Simulation summary

Formula & Space group & Theory & Bulk over shear modulus & Longitudinal sound speed [km/s] & Transverse sound speed [km/s] & Mean sound speed [km/s] & Debye temperature [K] & Minimum lattice thermal conductivity [W/(m K)] \\
\hline
Nb2WO6 & No. 136 & r2SCAN+U & 2.77 & 7.05 & 3.48 & 3.91 & 510 & 1.5 \\